Compound; Symmetry; System; Method; Remark; Isotropic ³¹P hyperfine coupling constant [MHz]; ³¹P dipolar HFC A_dip (A∥ = A_iso + 2A_dip) [MHz]
zinc-blende InP; -; O–vacancy defect pair (O(P)–V(In)), charge -1, spin 1/2, about Cs symmetry, nucleus: P with 3 In at 2.55 Å, with the most spin; DD-PBE0 on HSE06 geometries; the isotropic part lacks core polarization; 227; 220
zinc-blende GaP; F-43m; P on Ga's site, charge +1, spin 1/2, about C3v symmetry, nucleus: P with 3 Ga at 2.34 to 2.35 Å and 1 P at 2.57 Å, with the most spin; hybrid DFT (HSE06); the isotropic part lacks core polarization; 672; 132